Relaxed structures from a DFT study of As on Ga's site at the perfect screw dislocation in GaP (F-43m)

They can include metastable forms and reference structures, such as a clean host or a free molecule. Learned potentials proposed many of the starting structures, and made any amorphous part.

The defect in the dipole's cell (AsGa287P288, charge -1, net moment 1 μB), relaxed in r2SCAN:
576
Lattice="20.4179 -18.8984 1.9269 19.8643 18.8984 -1.9277 0 0 15.4207" pbc="T T T"
Ga 28.946 9.836 -0.941
P 13.309 8.986 -0.723
P 26.706 9.098 -0.732
Ga 13.306 6.628 -0.649
Ga 15.533 9.789 -0.575
Ga 24.45 13.037 -0.578
P 17.798 5.886 -0.483
P 24.487 5.943 -0.544
Ga 20.02 6.695 -0.469
P 20.009 9.056 -0.511
Ga 22.234 9.864 -0.55
P 15.531 12.147 -0.544
P 22.225 12.227 -0.492
Ga 17.749 12.958 -0.457
Ga 17.829 3.528 -0.341
P 17.727 15.316 -0.317
Ga 19.937 16.137 -0.287
Ga 39.131 0.382 0.021
P 19.861 18.491 -0.032
P 26.831 -0.387 0.068
Ga 5.56 0.46 0.097
P 24.723 -3.512 0.383
Ga 13.578 -2.843 0.368
P 5.472 2.806 0.37
Ga 34.567 3.47 0.419
Ga 26.97 -2.738 0.494
P 32.352 2.646 0.588
Ga 7.697 3.555 0.608
Ga 11.35 -6.053 0.742
P 11.395 -3.734 0.662
As 28.921 0.399 0.701
P 7.699 5.925 0.71
P 29.225 -6.665 0.808
Ga 30.078 6.675 0.857
P 9.939 9.037 0.945
P 30.081 9.044 0.94
Ga 9.932 6.672 1.026
P 9.089 -6.699 1.071
Ga 31.445 -5.883 1.143
P 31.417 -3.497 1.206
Ga 27.845 3.644 1.202
P 27.825 5.988 1.16
Ga 12.18 9.784 1.16
Ga 25.589 9.888 1.231
P 12.239 2.676 1.294
P 14.441 5.851 1.32
P 25.589 12.255 1.304
Ga 6.767 -2.662 1.449
Ga 16.666 6.654 1.421
Ga 23.366 6.726 1.389
P 16.659 9.014 1.368
P 23.36 9.09 1.362
Ga 18.882 9.822 1.417
Ga 14.406 12.931 1.372
P 4.554 -3.497 1.516
Ga 33.655 -2.803 1.527
P 10.304 -0.553 1.503
P 25.632 2.794 1.523
Ga 14.456 3.49 1.468
P 21.142 5.918 1.467
P 18.872 12.182 1.463
Ga 21.092 12.994 1.46
P 18.951 2.739 1.622
Ga 21.166 3.556 1.604
P 21.06 15.352 1.61
Ga 12.443 0.353 1.846
P 33.542 -0.453 1.877
P 16.827 -0.436 1.948
P 23.415 -0.387 1.923
Ga 2.188 0.42 1.924
Ga 19.033 0.386 1.896
Ga 25.589 0.434 1.874
Ga 35.771 0.355 1.947
P 6.686 -0.324 2.003
P 19.214 -16.16 2.202
Ga 21.428 -15.341 2.216
P 21.341 -3.55 2.205
Ga 16.889 -2.793 2.189
Ga 23.558 -2.737 2.245
P 19.148 -6.718 2.35
P 14.675 -3.606 2.314
P 35.725 2.707 2.294
Ga 4.355 3.584 2.309
P 21.41 -12.981 2.35
Ga 16.929 -12.252 2.396
Ga 23.633 -12.176 2.423
P 16.93 -9.887 2.446
Ga 19.154 -9.08 2.397
Ga 14.683 -5.966 2.443
Ga 21.371 -5.909 2.354
P 14.704 -13.056 2.491
P 23.634 -9.813 2.452
P 25.865 -6.645 2.513
P 28.13 -3.495 2.548
Ga 10.197 -2.801 2.499
Ga 25.861 -9.006 2.581
P 8.824 2.883 2.622
Ga 31.227 3.494 2.624
Ga 12.455 -9.113 2.651
P 12.46 -6.754 2.666
Ga 28.109 -5.87 2.691
P 31.21 5.867 2.728
Ga 8.743 0.563 2.895
Ga 28.95 9.853 2.915
P 11.079 5.866 3.02
P 32.602 -6.759 3.065
Ga 7.964 -5.861 3.057
P 28.956 2.909 3.137
Ga 11.078 3.496 3.119
Ga 26.706 6.746 3.125
P 13.306 9 3.131
P 26.708 9.107 3.131
P 7.987 -3.484 3.218
Ga 30.35 -2.798 3.206
Ga 28.753 0.589 3.236
Ga 13.311 6.639 3.207
P 24.483 5.948 3.312
P 20.006 9.049 3.344
Ga 15.533 9.792 3.279
Ga 22.23 9.858 3.305
P 15.529 12.152 3.31
Ga 24.447 13.029 3.272
P 34.816 -3.611 3.426
Ga 24.5 3.587 3.438
P 17.79 5.874 3.372
Ga 20.014 6.687 3.386
P 22.223 12.22 3.363
Ga 17.749 12.96 3.398
Ga 3.407 -2.723 3.501
P 15.591 2.7 3.456
Ga 17.815 3.513 3.516
P 17.725 15.32 3.539
Ga 37.025 -2.794 3.553
P 22.284 2.776 3.552
Ga 19.934 16.141 3.571
P 3.264 -0.377 3.831
P 20.141 -0.411 3.847
P 26.716 -0.357 3.843
P 36.969 -0.438 3.807
Ga 15.635 0.354 3.819
Ga 22.328 0.421 3.823
P 19.855 18.495 3.838
P 13.386 -0.46 3.92
Ga 5.444 0.426 3.916
Ga 32.581 0.356 3.926
Ga 39.168 0.384 3.852
P 22.558 -16.124 4.121
P 18.008 -3.585 4.13
Ga 20.219 -2.766 4.103
Ga 18.08 -15.384 4.161
P 24.688 -3.513 4.238
Ga 13.527 -2.81 4.222
P 5.483 2.796 4.226
P 18.061 -13.02 4.302
Ga 20.283 -12.211 4.287
P 20.278 -9.849 4.327
P 22.496 -6.681 4.308
Ga 18.029 -5.945 4.271
Ga 26.91 -2.705 4.333
P 30.449 -0.581 4.306
Ga 34.593 3.489 4.285
P 24.756 -12.956 4.356
Ga 15.81 -9.113 4.39
Ga 22.504 -9.043 4.364
P 15.809 -6.752 4.356
Ga 24.722 -5.876 4.398
Ga 13.583 -12.273 4.462
Ga 26.981 -12.17 4.527
P 13.587 -9.913 4.531
P 26.984 -9.814 4.532
P 11.28 -3.509 4.497
P 32.375 2.682 4.459
Ga 7.687 3.669 4.504
Ga 11.3 -5.905 4.59
P 7.682 5.998 4.58
P 29.234 -6.711 4.672
Ga 30.071 6.673 4.716
Ga 29.224 -9.068 4.752
P 9.943 9.036 4.806
P 30.077 9.042 4.791
P 9.08 -6.675 4.931
Ga 9.937 6.677 4.881
Ga 31.498 -6.056 4.99
P 31.539 -3.735 5.05
P 27.826 5.961 5.025
Ga 12.187 9.767 5.039
Ga 27.821 3.603 5.13
Ga 25.578 9.893 5.086
P 12.227 2.629 5.181
P 14.433 5.836 5.179
Ga 23.36 6.723 5.247
P 16.656 9.01 5.223
P 23.354 9.086 5.218
P 25.574 12.251 5.164
Ga 14.411 12.92 5.237
Ga 6.785 -2.698 5.279
Ga 14.449 3.467 5.335
P 21.137 5.918 5.323
Ga 16.661 6.647 5.278
Ga 18.881 9.821 5.272
P 18.873 12.183 5.318
Ga 21.095 12.998 5.314
P 4.56 -3.511 5.365
Ga 33.721 -2.848 5.373
P 25.604 2.808 5.381
Ga 8.715 0.521 5.514
P 18.948 2.739 5.476
Ga 21.163 3.558 5.461
P 21.068 15.359 5.464
P 33.77 -0.494 5.723
P 16.82 -0.444 5.748
Ga 19.015 0.383 5.728
Ga 25.616 0.458 5.72
P 6.576 -0.372 5.793
P 23.425 -0.374 5.784
Ga 2.193 0.42 5.811
Ga 35.923 0.354 5.794
Ga 12.357 0.317 5.918
Ga 16.879 -2.798 6.032
P 19.221 -16.16 6.053
Ga 21.433 -15.346 6.068
P 14.667 -3.614 6.139
P 21.336 -3.547 6.067
Ga 23.55 -2.725 6.11
P 35.751 2.698 6.146
P 21.413 -12.985 6.204
P 19.146 -6.716 6.21
Ga 21.369 -5.907 6.214
Ga 4.353 3.583 6.15
Ga 16.935 -12.246 6.254
Ga 23.635 -12.179 6.279
P 16.931 -9.882 6.306
P 23.629 -9.82 6.306
Ga 19.155 -9.078 6.256
Ga 14.68 -5.974 6.284
P 14.711 -13.044 6.357
Ga 25.859 -9.031 6.432
P 25.852 -6.671 6.36
P 28.09 -3.533 6.359
P 8.819 2.76 6.413
Ga 12.451 -9.115 6.474
P 12.452 -6.753 6.463
Ga 28.089 -5.896 6.53
Ga 31.177 3.494 6.505
Ga 10.198 -2.894 6.568
P 30.435 -0.588 6.6
P 31.202 5.868 6.584
Ga 28.944 9.841 6.772
Ga 7.944 -5.873 6.925
Ga 30.351 -2.923 6.869
P 10.292 -0.569 6.91
P 11.066 5.862 6.874
P 32.612 -6.786 6.963
P 28.945 2.784 6.998
Ga 11.039 3.497 6.95
Ga 26.695 6.76 6.97
P 13.309 8.981 6.997
P 26.701 9.111 6.98
P 7.948 -3.51 7.105
Ga 13.306 6.624 7.066
Ga 15.533 9.785 7.138
Ga 24.448 13.04 7.133
P 17.798 5.885 7.23
P 24.478 5.95 7.169
Ga 20.02 6.694 7.245
P 20.008 9.056 7.202
Ga 22.232 9.866 7.162
P 15.531 12.144 7.173
P 22.223 12.228 7.221
P 34.824 -3.623 7.305
P 15.619 2.706 7.321
Ga 24.496 3.588 7.314
Ga 17.749 12.956 7.256
Ga 37.028 -2.801 7.418
Ga 3.417 -2.714 7.352
P 22.279 2.776 7.41
Ga 17.83 3.527 7.375
P 17.728 15.314 7.401
Ga 19.936 16.136 7.427
Ga 32.494 0.296 7.585
P 3.342 -0.365 7.698
P 20.108 -0.406 7.705
P 26.684 -0.391 7.661
P 36.975 -0.448 7.706
Ga 15.8 0.364 7.677
Ga 22.308 0.42 7.674
Ga 39.161 0.382 7.73
P 19.858 18.49 7.691
P 13.646 -0.486 7.761
Ga 5.559 0.459 7.81
Ga 28.81 0.552 7.879
P 22.555 -16.122 7.981
Ga 18.095 -15.377 8.018
P 17.992 -3.578 7.986
Ga 20.207 -2.762 7.96
Ga 20.288 -12.21 8.141
Ga 18.019 -5.939 8.128
P 24.692 -3.525 8.084
Ga 13.58 -2.842 8.081
P 5.472 2.806 8.082
Ga 34.575 3.459 8.125
P 18.068 -13.018 8.157
P 24.757 -12.956 8.216
P 20.281 -9.85 8.182
Ga 15.801 -9.107 8.247
Ga 22.505 -9.045 8.22
P 15.796 -6.743 8.213
P 22.496 -6.685 8.162
Ga 24.722 -5.882 8.249
Ga 26.918 -2.718 8.181
Ga 13.572 -12.258 8.322
P 32.356 2.624 8.281
Ga 7.697 3.555 8.32
Ga 26.978 -12.153 8.412
P 13.569 -9.887 8.387
P 26.983 -9.801 8.4
P 11.396 -3.733 8.373
P 7.699 5.924 8.423
P 29.226 -6.698 8.519
Ga 11.35 -6.052 8.453
Ga 29.226 -9.059 8.608
Ga 30.079 6.684 8.577
Ga 9.932 6.672 8.74
P 9.938 9.035 8.661
P 30.082 9.051 8.651
P 9.089 -6.696 8.781
Ga 31.464 -5.963 8.832
P 31.467 -3.609 8.866
Ga 27.842 3.673 8.936
P 27.823 6.008 8.865
Ga 12.178 9.789 8.881
Ga 25.586 9.898 8.944
P 12.239 2.678 9.008
P 14.44 5.855 9.038
P 25.588 12.262 9.015
Ga 16.665 6.656 9.135
Ga 23.365 6.731 9.105
P 16.657 9.016 9.084
P 23.359 9.094 9.074
Ga 18.88 9.824 9.13
Ga 14.398 12.935 9.084
P 4.553 -3.495 9.228
Ga 33.677 -2.819 9.216
Ga 6.766 -2.661 9.161
P 10.305 -0.551 9.215
P 25.635 2.796 9.225
Ga 14.456 3.493 9.183
P 21.143 5.918 9.182
P 18.869 12.184 9.178
Ga 21.089 12.995 9.173
P 18.955 2.74 9.34
Ga 21.171 3.556 9.326
P 21.056 15.353 9.326
P 33.567 -0.475 9.542
P 23.414 -0.381 9.633
Ga 35.783 0.343 9.632
Ga 2.186 0.42 9.642
Ga 12.444 0.354 9.559
Ga 19.041 0.387 9.633
Ga 25.6 0.423 9.558
P 16.833 -0.435 9.672
P 6.685 -0.323 9.716
P 19.22 -16.16 9.915
Ga 21.432 -15.34 9.929
P 21.34 -3.549 9.916
Ga 16.892 -2.792 9.906
P 14.677 -3.605 10.028
Ga 23.557 -2.73 9.957
P 35.72 2.694 10.005
Ga 4.355 3.586 10.022
P 21.41 -12.981 10.062
Ga 16.929 -12.256 10.106
Ga 23.632 -12.176 10.134
Ga 19.153 -9.081 10.109
P 19.147 -6.719 10.061
Ga 21.369 -5.908 10.066
P 14.704 -13.064 10.201
P 16.929 -9.89 10.156
P 23.632 -9.815 10.162
P 25.861 -6.651 10.216
Ga 14.684 -5.965 10.156
P 28.126 -3.504 10.199
Ga 10.198 -2.799 10.21
Ga 25.857 -9.008 10.29
P 8.824 2.885 10.333
Ga 31.217 3.492 10.341
Ga 12.457 -9.11 10.364
P 12.462 -6.752 10.378
Ga 28.1 -5.863 10.382
Ga 28.951 0.552 10.393
P 31.221 5.867 10.433
Ga 8.743 0.564 10.607
Ga 28.952 9.857 10.627
P 11.079 5.87 10.733
P 32.594 -6.756 10.795
Ga 7.964 -5.859 10.769
Ga 30.377 -2.785 10.762
P 28.975 2.867 10.797
Ga 11.077 3.499 10.831
Ga 26.709 6.758 10.837
P 26.709 9.116 10.84
P 7.988 -3.482 10.929
Ga 13.308 6.65 10.923
P 13.299 9.015 10.854
P 24.489 5.953 11.021
Ga 15.529 9.801 10.993
Ga 22.231 9.86 11.018
P 15.518 12.161 11.027
Ga 24.447 13.029 10.985
P 34.8 -3.607 11.145
Ga 24.521 3.59 11.143
P 17.791 5.876 11.085
Ga 20.014 6.689 11.099
P 20.006 9.051 11.056
P 22.223 12.221 11.074
Ga 17.74 12.966 11.112
Ga 3.403 -2.723 11.214
P 15.593 2.701 11.169
Ga 17.816 3.515 11.23
Ga 37.009 -2.794 11.266
P 22.305 2.776 11.268
P 17.709 15.325 11.256
Ga 19.921 16.142 11.285
P 26.887 -0.309 11.434
P 3.261 -0.377 11.547
P 36.933 -0.44 11.53
Ga 15.635 0.355 11.535
P 30.407 -0.671 11.642
P 13.387 -0.459 11.633
P 20.187 -0.402 11.579
Ga 32.493 0.285 11.579
Ga 5.442 0.428 11.629
Ga 22.395 0.422 11.563
Ga 39.14 0.38 11.57
P 19.838 18.496 11.553
P 22.558 -16.124 11.835
P 18.02 -3.58 11.845
Ga 20.236 -2.759 11.821
Ga 18.073 -15.387 11.872
P 24.724 -3.493 11.931
Ga 13.528 -2.809 11.935
P 5.484 2.798 11.938
P 18.06 -13.023 12.013
Ga 20.282 -12.21 11.998
P 20.281 -9.846 12.038
P 22.506 -6.672 12.016
Ga 18.035 -5.94 11.984
Ga 26.952 -2.646 11.99
Ga 34.561 3.468 11.996
P 24.757 -12.954 12.068
Ga 15.813 -9.11 12.101
Ga 22.507 -9.035 12.074
P 15.815 -6.749 12.068
Ga 24.735 -5.856 12.101
Ga 13.587 -12.271 12.174
Ga 26.982 -12.164 12.238
P 13.592 -9.911 12.242
P 26.985 -9.807 12.241
P 11.281 -3.507 12.209
P 32.354 2.637 12.16
Ga 7.687 3.674 12.215
Ga 11.301 -5.902 12.301
P 7.683 6.004 12.29
P 29.232 -6.688 12.373
Ga 30.081 6.674 12.425
Ga 29.222 -9.046 12.46
P 30.083 9.043 12.499
P 9.94 9.053 12.515
P 9.082 -6.671 12.642
Ga 9.936 6.691 12.592
Ga 31.483 -5.987 12.71
P 31.487 -3.667 12.745
P 27.841 5.957 12.717
Ga 27.882 3.591 12.809
Ga 12.176 9.805 12.757
Ga 25.581 9.89 12.799
P 12.226 2.63 12.89
P 14.433 5.838 12.888
P 16.656 9.013 12.932
P 23.357 9.085 12.929
P 25.575 12.249 12.875
Ga 6.785 -2.697 12.989
Ga 14.447 3.469 13.045
P 21.142 5.918 13.033
Ga 16.66 6.65 12.987
Ga 23.365 6.721 12.957
Ga 18.88 9.824 12.982
P 18.873 12.186 13.027
Ga 14.397 12.94 12.953
Ga 21.094 12.999 13.024
P 4.56 -3.511 13.077
Ga 33.672 -2.827 13.083
P 25.651 2.834 13.081
Ga 8.715 0.522 13.225
P 18.955 2.74 13.186
Ga 21.172 3.559 13.168
P 21.067 15.359 13.172
Ga 19.029 0.384 13.44
Ga 25.84 0.498 13.364
P 33.665 -0.482 13.455
P 6.576 -0.372 13.503
P 16.83 -0.442 13.459
P 23.59 -0.352 13.513
Ga 35.836 0.34 13.514
Ga 2.181 0.42 13.523
Ga 12.353 0.318 13.627
Ga 16.885 -2.796 13.742
P 19.212 -16.162 13.766
Ga 21.426 -15.346 13.779
P 14.672 -3.612 13.85
P 21.373 -3.531 13.778
Ga 23.6 -2.71 13.813
P 21.412 -12.984 13.915
P 19.159 -6.709 13.921
Ga 21.384 -5.895 13.923
P 35.731 2.694 13.86
Ga 4.352 3.585 13.86
Ga 16.929 -12.25 13.965
Ga 23.635 -12.174 13.989
P 16.933 -9.883 14.017
P 23.634 -9.812 14.016
Ga 19.158 -9.073 13.966
Ga 14.683 -5.971 13.995
P 14.706 -13.056 14.067
Ga 25.864 -9.014 14.139
P 25.865 -6.65 14.066
P 28.109 -3.482 14.051
P 8.819 2.762 14.122
Ga 12.455 -9.112 14.184
P 12.455 -6.751 14.173
Ga 28.099 -5.846 14.228
Ga 31.16 3.468 14.209
Ga 10.197 -2.894 14.277
P 31.204 5.856 14.293
P 30.307 -0.38 14.446
Ga 7.944 -5.874 14.636
Ga 30.343 -2.728 14.567
P 10.29 -0.569 14.62
P 11.065 5.866 14.581
P 32.589 -6.737 14.689
P 28.943 2.754 14.71
Ga 11.038 3.5 14.659
Ga 26.71 6.741 14.673
P 7.948 -3.511 14.815
P 34.792 -3.603 15.02
P 15.618 2.705 15.026
Ga 24.511 3.58 15.011
Ga 37.001 -2.794 15.135
Ga 3.417 -2.714 15.062
P 22.291 2.775 15.115
P 3.343 -0.365 15.404
P 20.144 -0.402 15.403
P 36.934 -0.441 15.421
Ga 32.376 0.292 15.376
Ga 15.794 0.363 15.379
Ga 22.36 0.419 15.358
P 13.643 -0.487 15.466
P 22.552 -16.121 15.691
Ga 18.076 -15.382 15.728
P 18.003 -3.574 15.693
Ga 20.221 -2.758 15.663
Ga 18.025 -5.936 15.836
P 18.064 -13.02 15.867
P 24.759 -12.952 15.925
Ga 20.285 -12.21 15.85
P 20.284 -9.848 15.892
Ga 22.509 -9.04 15.929
P 15.801 -6.741 15.923
P 22.507 -6.678 15.874
Ga 13.568 -12.26 16.029
Ga 15.803 -9.105 15.956
Ga 24.736 -5.874 15.958
Ga 26.979 -12.145 16.121
P 13.571 -9.887 16.096
P 26.986 -9.789 16.109
Ga 29.228 -9.034 16.317
